First-principles data

At the r2SCAN on HSE06 geometries level, Zr_{Hf}-Zr_{Hf} in orthorhombic hafnium(IV) oxide (space group Pca21, #29) (charge -1, spin 1/2, about C1 symmetry, nucleus: O with 1 Hf at 2.03 Å and 2 Zr at 2.08 to 2.12 Å, 2.12 Å from the atom with the most spin) (remark: the electron may be partly the host's own) shows a quadrupole coupling eQVzz/h of ¹⁷O of 1.27 MHz and a net spin on the atom (in its Voronoi cell) of 0.033 electrons.
At the r2SCAN level, a vacant O site near the interface of orthorhombic-phase HfO2(100) on amorphous SiO2 (5.7 Å into the amorphous SiO2 from interface 1, at a site bonded to 2 Si, Fermi level at the VBM of orthorhombic HfO2, against O2 molecules) (remark: one site in one model; not checked against measurements) shows a formation energy (charge 0) of 5.61 eV.
At the r2SCAN+rVV10 level, a surface Si atom (bonded to 4 O, and to O of the adsorbate; 1.3 Å below the adsorbate-free surface's top heavy atom) beside intact adsorbed Hf(OMe)4 on F/a-SiO2 at 4.1 F atoms nm⁻² (surface concentration Γ = 0.69 nm⁻²) (remark: one small patch, and a learned potential made the glass; the surface is metastable, as it has a lower form; at best metastable, as a reacted form is lower) shows a shortest bond length Si-O of 1.65 Å, a longest bond length Si-O of 1.82 Å and a bond length Si-O (to the adsorbate) of 1.74 Å.
At the PBEsol on HSE06 geometries level, V_{Ge}-As_{Ge} in diamond-cubic germanium (at the measured lattice, charge -2, spin 1/2, about Cs symmetry, nucleus: Ge with 3 Ge at 2.48 to 2.53 Å, with the most spin, mean of 2 alike) (remark: probably depends on the cell's size; sensitive to the k-mesh; the isotropic part lacks core polarization) shows an isotropic ⁷³Ge hyperfine coupling a of -119 MHz and an axial ⁷³Ge hyperfine coupling b (A∥ = a + 2b) of -4.20 MHz.
According to RPBE on rescaled r2SCAN geometries, the H_i–H_i defect pair in cubic molybdenum (space group Im-3m, #229) (supercell of 108 sites, d(H–H) = 3.69 Å, no host neighbors in common, CN(H–Mo) = 4 each) (remark: not checked against measurements) has a binding energy (positive if they attract) of -0.002 eV.
At the r2SCAN with a full core hole level, the mean spectrum of 8 random O atoms in gallium zinc oxide (amorphous, 2 Ga per 1 Zn) (non-defective cell, melt-quench realization 6, spectrum broadened by 1 eV, photon energies calibrated using the experimental ZnO peak) (remark: such values missed their lab check; a learned potential made the glass) shows an onset of the O K-edge absorption (where the cross-section reaches 0.25 Mb) of 532.75 eV, a centroid of the O K-edge absorption (over 528 to 548 eV) of 538.81 eV and a peak energy of the O K-edge absorption (the only peak) of 534.7 eV.
According to PBEsol ΔSCF on r2SCAN+rVV10 geometries, a surface Zr atom (bonded to 6 O, and to N of the adsorbate; 1.5 Å below the adsorbate-free surface's top heavy atom; one of 2 alike) beside the adsorbed product of the step O-H* + Ti(NMe2)4 → O-Ti(NMe2)3* + HNMe2 on hydroxyl-covered monoclinic ZrO2(-111) with a bridging OH density of 4.5 × 10¹⁴ cm⁻² (surface concentration Γ = 0.75 nm⁻²) (remark: its lab check passed, but had no case like this; the product may have lower forms; less sure for a transition metal in a compound) has a core-level Zr 3d5/2 binding-energy shift (relative to the substrate's own line) of -0.11 eV.
According to RPBE, W (space group Pm-3n) (A15 structure, in tension along [110], other stresses relaxed) (remark: the same calculation in r2SCAN missed its lab check; in r2SCAN an instability sets in before the peak) has an ideal tensile strength (first peak of the true stress) of 32.7 GPa.
According to LAK on r2SCAN geometries, an O atom (bonded to 3 Ga; 3.28 Å from the defect) at interstitial H (charge -1; as a hydroxyl; nearest metals Ga at 2.5 Å, Ga at 2.6 Å, Ga at 3.1 Å, Ga at 3.1 Å and Ga at 3.2 Å) in am-Ga2O3 (remark: such values missed their lab check; a learned potential made the glass; metals trap two of the electrons; includes a lasting rearrangement of the glass) has a quadrupole coupling C_Q of ¹⁷O of 5.92 MHz.
According to r2SCAN+rVV10, the reaction B-N + HCl → B-Cl + H-N of one molecule with one B-N bond in sp²-bonded a-BN (one representative bond, d(B–N) = 1.46 Å, forming ∠B–N–B = 121° and 129°, attacked B bound to 3 N, leaving N to 3 B) (remark: this method missed its lab check on reaction energies; the glass is a bond-switching model; the molecule splits at another bond first) has a free energy of reaction (each gas at 1 bar, 25 °C) of 0.71 eV, a free energy of reaction (each gas at 1 bar, 400 °C) of 1.31 eV and a free energy of reaction (each gas at 1 bar, 900 °C) of 2.09 eV.
At the PBEsol + harmonic transition-state theory on rescaled r2SCAN geometries and vibrations level, an additional F atom in a-WN (averaged over cells, tunneling neglected) (remark: not checked against measurements; a cell of the glass isn't fully settled; the settled glass's own saddles weren't calculated, which makes the barrier unsure; a most stable site has a host atom moved to another place, and a lower one may have been missed; for H in metallic glasses such barriers are mostly above the measured ones; a learned potential made the glass; may be off by several orders of magnitude) shows a log10 of the diffusivity in m²/s (25 °C) of -53.2 and a log10 of the diffusivity in m²/s (100 °C) of -43.9.
According to r2SCAN+rVV10, the reaction H2O(g) → OH* + H* (dissociative adsorption; OH goes to the Ga atom and H to the As atom) at two top atoms that face each other across a trough (bare Ga and bare As) on clean GaAs(110) (1.35 nm² cell) (remark: not checked against measurements) has an adsorption energy before reaction (negative if bound) of -0.97 eV and a reaction energy (from the separated reactants to the product) of -0.23 eV.
According to r2SCAN, an O atom (bonded to 2 Ga and 1 Zn; to 3 Ga without the defect; 2.88 Å from the defect) at an O vacancy holding one H (charge -1; as H on metal; the missing O was bonded to 3 Ga; nearest metals Ga at 1.5 Å, Ga at 2.1 Å, Ga at 2.4 Å, Ga at 3.7 Å and Ga at 3.8 Å) in amorphous multicomponent oxide with In, Ga and Zn cations in a mole ratio of 1:4:1 (remark: such values missed their lab check; a learned potential made the glass; metals trap two of the electrons, and in HSE06 such forms are almost never as stable as charge +1) has a quadrupole coupling C_Q of ¹⁷O of 4.83 MHz and a field-gradient asymmetry η of 0.24.
At the ωB97M-V/SMD//B3LYP-D4 level, the aqueous cleavage of the In-O bond of In(OH)2(H2O)-OIn(OH)2(H2O) (a cluster model of In2O3) by oxalic acid (3 further explicit waters, etchant at 1 mol/L, a path on which the metal first binds the new group) (remark: this method missed its lab check; the metal has fewer neighbors than in many solids, so may react far more easily than its film; the metal may hold too few waters; ωB97M-V's barriers on metals are below measured ones; forms with a further bridge, which can be much lower, were left out) shows a gas-phase electronic part of the Gibbs energy barrier at 25 °C of -13.6 kJ/mol, a continuum solvation part of the Gibbs energy barrier at 25 °C of 50.4 kJ/mol, a zero-point part of the Gibbs energy barrier at 25 °C of 9.1 kJ/mol, a thermal enthalpy part of the Gibbs energy barrier at 25 °C of -7.1 kJ/mol and an entropic (-TΔS) part of the Gibbs energy barrier at 25 °C of 15.5 kJ/mol.
At the binary-encounter-Bethe (BEB) theory on G0W0 levels//ωB97X-D3(BJ) level, gaseous NbCl2 (name: niobium dichloride) (remark: not checked against measurements) shows a total electron-impact ionization cross section at 70 eV of 12.4 Å², a total electron-impact ionization cross section at 100 eV of 11.8 Å², a total electron-impact ionization cross section at 200 eV of 9.07 Å², a total electron-impact ionization cross section at 500 eV of 5.20 Å² and a total electron-impact ionization cross section at 1000 eV of 3.12 Å².
At the HISS level, Mg-on-Ga substitution near the Si3N4/polar GaN interfaces (Ga-face GaN(0001)/Si3N4, interface no. 1, 3.2 Å on the GaN side) (remark: one site in one model; shallow levels aren't counted) shows a stable charge across the gap of GaN of -1 e.